1. Ta2NbPO2 (Pm): DFT (PBEsol) mean distance between the oxygen site and the 5 closest atoms 2.154 Å